DFT results

r2SCAN on r2SCAN+rVV10 geometries predicts that an O atom (bonded to C; one of 5 alike) of intact adsorbed dicobalt hexacarbonyl tert-butylacetylene on fluorinated monoclinic HfO2(-111), with 18.3 F per nm² (coverage 0.76 per nm²) (remark: the surface is metastable, as it has a lower form; a bond of the surface opens) has an initial-state Bader charge of O (no core hole) of -1.14 e and a full span of initial-state O 1s XPS shifts within the set of like atoms (highest − lowest) of 0.21 eV.